Calculated properties

Task: estimate the PBEsol result for Bi5SbWO12 (No. 1) ((010)-plane biaxial strain: +4.5%, cell clamped out of plane).
Answer: static relative permittivity 44.1

Task: estimate the PBEsol result for NaSbTe2 (No. 12) (remark: doubtful: it relaxed to a cell whose proportions differ from the given one's by over 8%).
Answer: static relative permittivity 49.4